{"formula": "orthorhombic In2Sr3P4", "sg": "Pnnm", "case": "substitutional C on the P site (CP), 4g site at (0.24, 0.57, 0)", "xc": "r2SCAN+rVV10 with HSE06 band edges", "number of unpaired electrons in the +1 charge state": 2}